Within B3LYP-D3(BJ), BCl3 at T = 100 °C is found to have a reaction energy (oxide surface) of -0.72 eV.
B(CCC(F)(F)F)Cl2 at 100 °C was studied in B3LYP-D3(BJ), where its reaction energy (oxide surface) equals -0.67 eV.
(Me2N)2SiH2 (T = 100 °C) was studied in B3LYP-D3(BJ), where its reaction energy (oxide surface) equals -0.69 eV.
SiH(NMe2)3, 100 °C was studied in B3LYP-D3(BJ), where its reaction energy (oxide surface) equals -0.83 eV.
Within B3LYP-D3(BJ), SiH2Cl(NMe2), 150 °C is found to have a reaction energy (oxide surface) of -0.54 eV.
Within B3LYP-D3(BJ), BF(N1CC1)2, 400 °C is found to have a reaction energy (oxide surface) of -0.50 eV.
GeH2Cl(NHMe), 250 °C was studied in PySCF (B3LYP, small basis), where its reaction energy (oxide surface) equals -0.29 eV, its log10 of the selectivity ratio in favor of oxide equals 2.58, its log₁₀ of the exposure P·t required to coat the hole, in Pa·s equals 3.29 and its log10(coated area/total area) for the slower surface equals -2.09.
Within B3LYP-D3(BJ), (dimethylamino)dimethylgermane at 200 °C is found to have a reaction energy (oxide surface) of -0.58 eV.